Formula  Case  Theory  Remark  Charge state stable throughout the band gap of Si0.75Ge0.25 [e]
O interstitial at the SiO2/Si0.75Ge0.25(110) interface (Si0.75Ge0.25 strained to Si)  8.7 Å into the Si0.75Ge0.25 from interface 1, bonded to 2 Si at charge 0  DFT-r2SCAN  one site in one model; shallow levels aren't counted  0.00